antipolar o-ZrO<sub>2</sub> (Pbca) with 6.25% Sb cation substitution compensated by 1.56% vacancies on the O sublattice, cell and ions relaxed to zero stress, single Zr<sub>30</sub>Sb<sub>2</sub>O<sub>63</sub> SQS cell / r2SCAN+rVV10 (remark: not checked against measurements) / shortest edge of the pseudocubic cell: 5.041 Å / middle edge of the pseudocubic cell: 5.106 Å / longest edge of the pseudocubic cell: 5.280 Å
tetragonal (P42/nmc) HfO2 with Si on 12.5% of the cation sites, with the dopants filling adjacent cation planes in turn, normal to the polar phase's b axis, stress-free, Hf28Si4O64 cell / r2SCAN+rVV10 (remark: not checked against measurements) / shortest edge of the pseudocubic cell: 4.963 Å / middle edge of the pseudocubic cell: 5.041 Å / longest edge of the pseudocubic cell: 5.118 Å
monoclinic P21/c Hf<sub>0.5</sub>Zr<sub>0.5</sub>O<sub>2</sub> with uncompensated V_O on 3.12% of the O sites, lattice-matched to the polar phase's (001) plane under +2% biaxial strain, own minimum-energy orientation, cation disorder from a single Hf<sub>16</sub>Zr<sub>16</sub>O<sub>62</sub> SQS / PBEsol (remark: not checked against measurements) / shortest edge of the pseudocubic cell: 5.122 Å / middle edge of the pseudocubic cell: 5.136 Å / longest edge of the pseudocubic cell: 5.343 Å
tetragonal (P42/nmc) Hf0.5Zr0.5O2 with La on 12.5% of the cation sites and compensating vacancies on 3.12% of the O sites, clamped to the polar phase's (001) plane at 0% biaxial strain, in its own lowest orientation, one quasi-random Hf14Zr14La4O62 cell / PBEsol (remark: not checked against measurements; the tetragonal cell is distorted, and is tetragonal only on average) / shortest edge of the pseudocubic cell: 5.106 Å / middle edge of the pseudocubic cell: 5.140 Å / longest edge of the pseudocubic cell: 5.279 Å
antipolar orthorhombic (Pbca) Hf0.5Zr0.5O2 with La on 6.25% of the cation sites and compensating vacancies on 1.56% of the O sites, clamped to the polar phase's (111) plane at +1% biaxial strain, in its own lowest orientation, one quasi-random Hf15Zr15La2O63 cell / LDA (remark: not checked against measurements) / shortest edge of the pseudocubic cell: 5.021 Å / middle edge of the pseudocubic cell: 5.072 Å / longest edge of the pseudocubic cell: 5.239 Å
monoclinic (P21/c) ZrO2 with Al on 3.12% of the cation sites, Sc on 3.12% of the cation sites and compensating vacancies on 1.56% of the O sites, stress-free, one quasi-random Zr30AlScO63 cell / LDA (remark: not checked against measurements) / shortest edge of the pseudocubic cell: 5.087 Å / middle edge of the pseudocubic cell: 5.162 Å / longest edge of the pseudocubic cell: 5.227 Å
HfO<sub>2</sub>:Gd,Ti (Pbcn, cation fractions 6.25% Gd and 3.12% Ti, compensating V_O on 1.56% of O sites), cell and ions relaxed to zero stress, single Hf<sub>29</sub>Gd<sub>2</sub>TiO<sub>63</sub> SQS cell / r²SCAN (remark: not checked against measurements) / shortest edge of the pseudocubic cell: 4.952 Å / middle edge of the pseudocubic cell: 5.226 Å / longest edge of the pseudocubic cell: 5.710 Å
t-phase Hf<sub>0.5</sub>Zr<sub>0.5</sub>O<sub>2</sub> (P42/nmc) with 3.12% Ca (cation-site basis) and 1.56% compensating O vacancies (O-site basis), lattice-matched to the polar phase's (001) plane under -3% biaxial strain, own minimum-energy orientation, cation disorder from a single Zr<sub>16</sub>Hf<sub>15</sub>CaO<sub>63</sub> SQS / LDA (remark: not checked against measurements) / shortest edge of the pseudocubic cell: 4.851 Å / middle edge of the pseudocubic cell: 5.043 Å / longest edge of the pseudocubic cell: 5.146 Å
antipolar o-ZrO<sub>2</sub> (Pbca) with 6.25% Y cation substitution compensated by 1.56% vacancies on the O sublattice, lattice-matched to the polar phase's (001) plane under +2% biaxial strain, own minimum-energy orientation, cation disorder from a single Zr<sub>30</sub>Y<sub>2</sub>O<sub>63</sub> SQS / r2SCAN+rVV10 (remark: not checked against measurements) / shortest edge of the pseudocubic cell: 4.972 Å / middle edge of the pseudocubic cell: 5.178 Å / longest edge of the pseudocubic cell: 5.386 Å
t-ZrO<sub>2</sub> (space group P42/nmc) with 12.5% Ta on the cation sublattice and 3.12% compensating cation vacancies per cation site, cell and ions relaxed to zero stress, single Zr<sub>27</sub>Ta<sub>4</sub>O<sub>64</sub> SQS cell / PBEsol (remark: not checked against measurements) / shortest edge of the pseudocubic cell: 5.060 Å / middle edge of the pseudocubic cell: 5.068 Å / longest edge of the pseudocubic cell: 5.181 Å
t-phase ZrO<sub>2</sub> (P42/nmc) with 12.5% Ga (cation-site basis) and 3.12% compensating O vacancies (O-site basis), lattice-matched to the polar phase's (001) plane under 0% biaxial strain, own minimum-energy orientation, cation disorder from a single Zr<sub>28</sub>Ga<sub>4</sub>O<sub>62</sub> SQS / LDA (remark: not checked against measurements; the tetragonal cell is distorted, and is tetragonal only on average) / shortest edge of the pseudocubic cell: 5.002 Å / middle edge of the pseudocubic cell: 5.026 Å / longest edge of the pseudocubic cell: 5.191 Å
Ge-doped monoclinic ZrO<sub>2</sub> (P21/c) with 6.25% of cation sites substituted, lattice-matched to the polar phase's (111) plane under -1% biaxial strain, own minimum-energy orientation, cation disorder from a single Zr<sub>30</sub>Ge<sub>2</sub>O<sub>64</sub> SQS / r2SCAN+rVV10 (remark: not checked against measurements; the monoclinic phase is strongly distorted) / shortest edge of the pseudocubic cell: 5.064 Å / middle edge of the pseudocubic cell: 5.162 Å / longest edge of the pseudocubic cell: 5.377 Å
(Ta, N)-codoped ZrO<sub>2</sub> in the antipolar Pbca structure (3.12% cation and 1.56% anion substitution, respectively), cell and ions relaxed to zero stress, single Zr<sub>31</sub>TaO<sub>63</sub>N SQS cell / PBEsol (remark: not checked against measurements) / shortest edge of the pseudocubic cell: 5.018 Å / middle edge of the pseudocubic cell: 5.070 Å / longest edge of the pseudocubic cell: 5.243 Å
t-phase ZrO<sub>2</sub> (P42/nmc) with 6.25% Al (cation-site basis) and 1.56% compensating O vacancies (O-site basis), lattice-matched to the polar phase's (001) plane under -1% biaxial strain, own minimum-energy orientation, cation disorder from a single Zr<sub>30</sub>Al<sub>2</sub>O<sub>63</sub> SQS / LDA (remark: not checked against measurements) / shortest edge of the pseudocubic cell: 4.950 Å / middle edge of the pseudocubic cell: 5.031 Å / longest edge of the pseudocubic cell: 5.138 Å
V-doped m-ZrO<sub>2</sub> (space group P21/c), 12.5% V and 3.12% charge-compensating vacancies on the cation sites, cell and ions relaxed to zero stress, single Zr<sub>27</sub>V<sub>4</sub>O<sub>64</sub> SQS cell / r2SCAN+rVV10 (remark: not checked against measurements) / shortest edge of the pseudocubic cell: 5.098 Å / middle edge of the pseudocubic cell: 5.145 Å / longest edge of the pseudocubic cell: 5.355 Å
P42/nmc-phase HfO<sub>2</sub> (tetragonal), at zero stress / r2SCAN+rVV10 / shortest edge of the pseudocubic cell: 5.046 Å / middle edge of the pseudocubic cell: 5.046 Å / longest edge of the pseudocubic cell: 5.177 Å
scandium-doped HfO<sub>2</sub>, monoclinic P21/c polymorph, 6.25% cation-site substitution, 1.56% of O sites vacant as compensation, lattice-matched to the polar phase's (001) plane under -1% biaxial strain, own minimum-energy orientation, cation disorder from a single Hf<sub>30</sub>Sc<sub>2</sub>O<sub>63</sub> SQS / r2SCAN+rVV10 (remark: not checked against measurements) / shortest edge of the pseudocubic cell: 4.969 Å / middle edge of the pseudocubic cell: 5.172 Å / longest edge of the pseudocubic cell: 5.291 Å
t-phase ZrO<sub>2</sub> (P42/nmc) with 6.25% Be (cation-site basis) and 3.12% compensating O vacancies (O-site basis), cell and ions relaxed to zero stress, single Zr<sub>30</sub>Be<sub>2</sub>O<sub>62</sub> SQS cell / HSE06 (remark: not checked against measurements; the tetragonal cell is distorted, and is tetragonal only on average) / shortest edge of the pseudocubic cell: 5.068 Å / middle edge of the pseudocubic cell: 5.095 Å / longest edge of the pseudocubic cell: 5.186 Å
Ti:Hf<sub>0.5</sub>Zr<sub>0.5</sub>O<sub>2</sub> in the antipolar Pbca phase, 37.5 cation% Ti, cell and ions relaxed to zero stress, single Ti<sub>12</sub>Hf<sub>10</sub>Zr<sub>10</sub>O<sub>64</sub> SQS cell / PBEsol (remark: not checked against measurements) / shortest edge of the pseudocubic cell: 4.881 Å / middle edge of the pseudocubic cell: 4.961 Å / longest edge of the pseudocubic cell: 5.131 Å
tetragonal (P42/nmc) Hf0.5Zr0.5O2 with Ga on 6.25% of the cation sites and compensating vacancies on 1.56% of the O sites, clamped to the polar phase's (001) plane at -2% biaxial strain, in its own lowest orientation, one quasi-random Hf15Zr15Ga2O63 cell / PBEsol (remark: not checked against measurements; the tetragonal cell is distorted, and is tetragonal only on average) / shortest edge of the pseudocubic cell: 4.923 Å / middle edge of the pseudocubic cell: 5.131 Å / longest edge of the pseudocubic cell: 5.205 Å
carbon-doped tetragonal-phase Hf<sub>0.5</sub>Zr<sub>0.5</sub>O<sub>2</sub> (P42/nmc), doping level 6.25% of cation sites, cell and ions relaxed to zero stress, single Hf<sub>15</sub>Zr<sub>15</sub>C<sub>2</sub>O<sub>64</sub> SQS cell / PBEsol (remark: not checked against measurements; the tetragonal cell is distorted, and is tetragonal only on average) / shortest edge of the pseudocubic cell: 5.076 Å / middle edge of the pseudocubic cell: 5.082 Å / longest edge of the pseudocubic cell: 5.174 Å
m-phase ZrO<sub>2</sub> (P21/c) containing lanthanum at 6.25% and tantalum at 6.25% of all cations, lattice-matched to the polar phase's (001) plane under 0% biaxial strain, own minimum-energy orientation, cation disorder from a single Zr<sub>28</sub>La<sub>2</sub>Ta<sub>2</sub>O<sub>64</sub> SQS / r²SCAN (remark: not checked against measurements) / shortest edge of the pseudocubic cell: 5.108 Å / middle edge of the pseudocubic cell: 5.309 Å / longest edge of the pseudocubic cell: 5.332 Å
Ce:HfO<sub>2</sub> in the antipolar Pbca phase, 6.25 cation% Ce, cell and ions relaxed to zero stress, single Hf<sub>30</sub>Ce<sub>2</sub>O<sub>64</sub> SQS cell / r²SCAN / shortest edge of the pseudocubic cell: 5.037 Å / middle edge of the pseudocubic cell: 5.091 Å / longest edge of the pseudocubic cell: 5.248 Å
monoclinic (P21/c) ZrO2 with Ba on 6.25% of the cation sites and W on 6.25% of the cation sites, stress-free, one quasi-random Zr28Ba2W2O64 cell / LDA (remark: not checked against measurements) / shortest edge of the pseudocubic cell: 5.130 Å / middle edge of the pseudocubic cell: 5.204 Å / longest edge of the pseudocubic cell: 5.299 Å
gallium-doped Hf<sub>0.5</sub>Zr<sub>0.5</sub>O<sub>2</sub>, monoclinic P21/c polymorph, 12.5% cation-site substitution, 3.12% of O sites vacant as compensation, lattice-matched to the polar phase's (001) plane under -2% biaxial strain, own minimum-energy orientation, cation disorder from a single Hf<sub>14</sub>Zr<sub>14</sub>Ga<sub>4</sub>O<sub>62</sub> SQS / PBEsol (remark: not checked against measurements) / shortest edge of the pseudocubic cell: 4.913 Å / middle edge of the pseudocubic cell: 5.139 Å / longest edge of the pseudocubic cell: 5.346 Å
antipolar o-HfO<sub>2</sub> (Pbca) with 6.25% Sr cation substitution compensated by 3.12% vacancies on the O sublattice, cell and ions relaxed to zero stress, single Hf<sub>30</sub>Sr<sub>2</sub>O<sub>62</sub> SQS cell / PBEsol (remark: not checked against measurements) / shortest edge of the pseudocubic cell: 5.025 Å / middle edge of the pseudocubic cell: 5.121 Å / longest edge of the pseudocubic cell: 5.206 Å
tetragonal (P42/nmc) ZrO2, clamped to the polar phase's (101) plane at -1% biaxial strain, in its own lowest orientation / PBEsol (remark: not checked against measurements) / shortest edge of the pseudocubic cell: 5.000 Å / middle edge of the pseudocubic cell: 5.084 Å / longest edge of the pseudocubic cell: 5.187 Å
polar orthorhombic (Pca21) Hf0.5Zr0.5O2 with Mg on 3.12% of the cation sites and compensating vacancies on 1.56% of the O sites, clamped to the polar phase's (001) plane at -2% biaxial strain, in its own lowest orientation, one quasi-random Zr16Hf15MgO63 cell / PBEsol (remark: not checked against measurements) / shortest edge of the pseudocubic cell: 4.932 Å / middle edge of the pseudocubic cell: 5.129 Å / longest edge of the pseudocubic cell: 5.256 Å
monoclinic (P21/c) HfO2 with Al on 6.25% of the cation sites and compensating vacancies on 1.56% of the O sites, clamped to the polar phase's (001) plane at +2% biaxial strain, in its own lowest orientation, one quasi-random Hf30Al2O63 cell / r²SCAN (remark: not checked against measurements) / shortest edge of the pseudocubic cell: 5.111 Å / middle edge of the pseudocubic cell: 5.113 Å / longest edge of the pseudocubic cell: 5.349 Å
polar orthorhombic (Pca21) ZrO2 with Mg on 3.12% of the cation sites and compensating vacancies on 1.56% of the O sites, clamped to the polar phase's (111) plane at -2% biaxial strain, in its own lowest orientation, one quasi-random Zr31MgO63 cell / PBEsol (remark: not checked against measurements) / shortest edge of the pseudocubic cell: 5.022 Å / middle edge of the pseudocubic cell: 5.050 Å / longest edge of the pseudocubic cell: 5.204 Å
monoclinic (P21/c) Hf0.5Zr0.5O2 with Sc on 6.25% of the cation sites and compensating vacancies on 1.56% of the O sites, clamped to the polar phase's (001) plane at +3% biaxial strain, in its own lowest orientation, one quasi-random Hf15Zr15Sc2O63 cell / LDA (remark: not checked against measurements) / shortest edge of the pseudocubic cell: 5.050 Å / middle edge of the pseudocubic cell: 5.146 Å / longest edge of the pseudocubic cell: 5.343 Å
cerium-doped tetragonal-phase Hf<sub>0.5</sub>Zr<sub>0.5</sub>O<sub>2</sub> (P42/nmc), doping level 12.5% of cation sites, cell and ions relaxed to zero stress, single Hf<sub>14</sub>Zr<sub>14</sub>Ce<sub>4</sub>O<sub>64</sub> SQS cell / LDA / shortest edge of the pseudocubic cell: 5.065 Å / middle edge of the pseudocubic cell: 5.069 Å / longest edge of the pseudocubic cell: 5.126 Å